Computed values

We ran EAM (force field) on the (111) surface of bcc Fe (Im-3m) (7.2 Å film) and found that its surface formation energy is 2.00 J m-2. As measured, Fe (Im-3m) has a mean surface energy of 1.95 J/m² (in ultra high vacuum or helium). We ran PBE on a (100)-oriented surface of Ta2O5 (ditantalum pentoxide) (No. 59) (film thickness 5.8 Å) (remark: doubtful: it includes the strain energy of another functional's geometry) and found that its surface formation energy is 0.72 J m-2.